{"formula": "monoclinic Ba3ScMnO6", "sg": "C2/c, No. 15", "xc": "PBE+U", "lattice parameter a [angstrom]": 9.331, "cell parameter along the b axis [angstrom]": 10.32, "c-axis lattice parameter [angstrom]": 7.284, "conventional unit-cell parameter β [degrees]": 94.70}
{"formula": "fluorite-type LuH2", "experimental value": "a = 5.033 Å (fluorite type), density = 9.22 g/cm³ (fluorite)", "xc": "PBEsol", "lattice parameter a [angstrom]": 4.963, "D_calc [g/cm^3]": 9.617, "⟨dNN⟩ [angstrom]": 2.149, "shortest Lu nearest-neighbour distance [angstrom]": 2.149, "longest center-to-vertex distance in the Lu coordination polyhedron [angstrom]": 2.149}
{"formula": "KLaCrO4", "sg": "Cmme", "xc": "PBE+U", "lattice parameter a [angstrom]": 5.469, "cell parameter along the b axis [angstrom]": 5.497, "c-axis lattice parameter [angstrom]": 13.19}
{"formula": "TaWAl10", "sg": "P312", "xc": "r2SCAN", "lattice parameter a [angstrom]": 4.907, "c-axis lattice parameter [angstrom]": 8.902, "D_calc [g/cm^3]": 5.678, "⟨dNN⟩ [angstrom]": 2.750, "shortest Al nearest-neighbour distance [angstrom]": 2.737, "longest center-to-vertex distance in the Al coordination polyhedron [angstrom]": 2.862}